Within ωB97X-D3(BJ), the transition state for the gas-phase protolysis reaction RuF5 + CH3CH2OH → Ru(CH3CH2O)F4 + HF (quartet state) is found to have a Ru···F separation in the bond undergoing cleavage of 2.11 Å, a Mayer bond index of the breaking Ru···F bond of 0.43, a H···O separation in the bond undergoing cleavage of 1.40 Å, a Mayer bond index of the breaking H···O bond of 0.26, a bond-forming Ru···O distance of 1.93 Å and a Mayer bond order (MBO) of the Ru–O bond being formed of 0.78.